{"formula": "Mn₃Li₂GeO₆", "sg": "P31m", "xc": "r2SCAN+U", "net magnetization [Bohr magnetons per atom]": 0.00}
{"formula": "Co₂NaN₂", "sg": "P3̄m1", "xc": "DFT (r2SCAN)", "net magnetization [Bohr magnetons per atom]": 0.00}
{"formula": "BeSi₂O₅", "sg": "Pmmn", "xc": "hybrid DFT (HSE06)", "net magnetization [Bohr magnetons per atom]": 0.00}
{"formula": "Al₄CoBi₇O₁₈", "sg": "P1", "xc": "r2SCAN+rVV10", "net magnetization [Bohr magnetons per atom]": 0.00}
{"formula": "ScZrNi2Si2", "sg": "P-6m2", "xc": "DFT (r2SCAN)", "net magnetization [Bohr magnetons per atom]": 0.00}
{"formula": "Ru₃O₄", "sg": "Fd3̄m", "xc": "DFT (r2SCAN)", "remark": "the magnetic order is undecided", "net magnetization [Bohr magnetons per atom]": 0.00}
{"formula": "Yb2MgF6", "sg": "Cmce", "xc": "DFT (r2SCAN)", "net magnetization [Bohr magnetons per atom]": 0.00}
{"formula": "GaBaSe₂", "sg": "C2/m", "xc": "DFT (r2SCAN)", "net magnetization [Bohr magnetons per atom]": 0.00}
{"formula": "SrZrO₃ (strontium zirconate)", "sg": "R3̄", "xc": "DFT (r2SCAN)", "net magnetization [Bohr magnetons per atom]": 0.00}
{"formula": "SnCr₂Te₅", "sg": "P6₃/mmc", "xc": "r2SCAN+rVV10", "net magnetization [Bohr magnetons per atom]": 0.00}
{"formula": "NaAl(CO₃)₂·10H₂O", "sg": "P1̄", "xc": "r2SCAN+rVV10", "net magnetization [Bohr magnetons per atom]": 0.00}
{"formula": "NbTl3Sn", "sg": "R-3m", "xc": "DFT (r2SCAN)", "net magnetization [Bohr magnetons per atom]": 0.00}